formula & theory & remark & 0 K thermochemical threshold energy [eV] \\
\hline
dissociative ionization of gaseous HCS into CH + S⁺ + 2 e⁻ by electron impact & ωB97M-V//ωB97X-D3(BJ) & not checked against measurements & 16.42 \\
the gas-phase dissociative ionization e⁻ + ZrF4(C2H4) → ZrF4⁺ + C2H4 + 2 e⁻ & PBE0-D3(BJ)//ωB97X-D3(BJ) & not checked against measurements & 13.95 \\
gas-phase ion-pair formation e⁻ + Si(NEt2)2 → Si(NEt2)⁻ + NEt2⁺ (rearranged) + e⁻ & PBE0-D3(BJ)//ωB97X-D3(BJ) & not checked against measurements; a ground state's spin is unsure & 8.23 \\
the gas-phase dissociative ionization e⁻ + FeCpH(CO)2 → FeH(CO)2 + Cp⁺ + 2 e⁻ & PBE0-D3(BJ)//ωB97X-D3(BJ) & not checked against measurements; the double hybrid and the other functionals disagree; a ground state's spin is unsure & 12.16 \\
the gas-phase dissociative ionization e⁻ + GeH2(CF3) → GeH2⁺ (as loosely held pieces) + CF3 + 2 e⁻ & B2GP-PLYP-D3(BJ)//ωB97X-D3(BJ) & not checked against measurements & 10.83 \\
gas-phase dissociative ionization e⁻ + MoCl3(PMe3)2 → MoCl3(PMe3)⁺ + PMe3 + 2 e⁻ & r2SCAN-D4//ωB97X-D3(BJ) & not checked against measurements & 7.83 \\
SiCl⁺ formation from gas-phase SiFCl (e⁻ + SiFCl → SiCl⁺ + F + 2e⁻) & r2SCAN-D4//ωB97X-D3(BJ) & not checked against measurements & 13.73 \\
gas-phase dissociative ionization e⁻ + WO2Et2 → W(O)Et2 + O⁺ + 2 e⁻ & r2SCAN-D4//ωB97X-D3(BJ) & not checked against measurements; a ground state's spin is unsure & 21.60 \\